We ran RPBE ΔSCF on r²SCAN+rVV10 geometries on a surface W atom (bonded to 10 W, and to C of the adsorbate; level with the adsorbate-free surface's top heavy atom) beside intact adsorbed HCOOH on bare W(110) (coverage 0.88 per nm²) (remark: its lab check passed, but had no case like this) and found that its core-level W 4f7/2 binding energy (from the Fermi level, calibrated to one measured line) is 31.09 eV and its core-level W 4f7/2 binding-energy shift (relative to the substrate's own line) is -0.30 eV.